Computed values

Task: estimate the r²SCAN+SOC + Boltzmann transport with a constant relaxation time result for W₂OsB₂ (Pnnm) (geometry optimized at the r²SCAN level, axis convention c < a < b) (remark: the same calculation in r2SCAN missed its lab check on Hall coefficients for a constant mean free path; the mean Hall coefficient's sign depends on the scattering that is assumed).
Answer: normal Hall coefficient at 295 K (low field along a, negative for n-type conduction) -1.73 ×10⁻¹⁰ m³/C, 295 K ordinary Hall coeff. (low field, B along b, − for electrons, + for holes) -1.87 ×10⁻¹⁰ m³/C, ordinary weak-field Hall coefficient at 295 K with the field along the c axis (negative for electron-like carriers) 1.36 ×10⁻¹⁰ m³/C and direction-averaged ordinary low-field Hall coefficient RH at 295 K (negative for electrons) -0.747 ×10⁻¹⁰ m³/C

Task: estimate the PBEsol + Boltzmann transport with a constant mean free path result for MgIr₃Si₇ (R-3c) (relaxed using the r2SCAN functional) (remark: the same calculation in r2SCAN missed its lab check).
Answer: normal Hall coefficient at 295 K (low field along a, negative for n-type conduction) 6.58 ×10⁻¹⁰ m³/C, ordinary weak-field Hall coefficient at 295 K with the field along the c axis (negative for electron-like carriers) 9.21 ×10⁻¹⁰ m³/C and direction-averaged ordinary low-field Hall coefficient RH at 295 K (negative for electrons) 7.46 ×10⁻¹⁰ m³/C